At the HISS+SOC level, a sheet of Tl2ZrBr6 (R-3) (1 layer) shows an ionisation energy of 7.69 eV.

According to DFT (r2SCAN), the (1 1 0) surface plane of Ir3Se2Te4 (C2/m) (11.6 Å film) has a work function of 5.12 eV.

According to MS0, the C(i)⁰ defect in Pd6TaTe (P4/mmm) (32-atom cell, from the pure elements) (remark: doubtful: it includes the strain energy of another functional's geometry) has an E_f of 2.50 eV.

At the hybrid DFT (HSE06) level, the (1 0 1) surface plane of CaCl2 (P42/mnm) (3.5 Å film) shows an electron affinity χ of 1.91 eV.

According to HSE12s, the (1 0 0) surface plane of Ti2PbO5 (Pmmn) (7.4 Å film) has an ionisation energy of 6.77 eV.

At the r²SCAN+rVV10 level, the F(O) defect (next to 3 Al and 1 Mg) in Al3GaMg2O8 (R3m) (1 in 32) shows a substitutional energy of 2.00 eV.

According to SCAN, SnSiS2Se2 (P1) has an electron effective mass m* of 0.30 m_e.

According to r²SCAN+D3(BJ), Ta4Se7S (Pm) has an atomic volume of 21.6 Å³ per atom.

At the DFT (r2SCAN) level, the V(Fe)⁰ defect in AlPd6Fe (P4/mmm) (32-atom cell) shows an average outward relaxation of the first-neighbor shell around the defect of 0.013 Å and a maximum displacement of a host atom from its unrelaxed position of 0.024 Å.

At the rVV10 level, ScSb5Se6Te3 (Cm) shows a hole effective mass m_h* harmonically averaged over directions of 0.201 m_e.

At the DFT (LDA) level, Mg2ZnN2 (I4/mmm) shows an atomic volume of 11.7 Å³ per atom.

At the HSE12 level, NiNa2H4 (I4/mmm) shows a near-Fermi-level density of states (DOS, window half-width ≈ 0.4 eV) of 0.122 states/eV per atom.